Crystal & Space group & Functional & Remark & Mixing energy relative to AgAlSe$_2$ and NaAlSe$_2$ in the I$\bar{4}$2d structure [meV per atom] \\
\hline
tetragonal NaAgAl$_2$Se$_4$ & I$\bar{4}$, #82 & MACE-MPA-0+D3(BJ) (machine-learned potential) & doubtful: the cell and its end members may not have kept one structure & 10.03 \\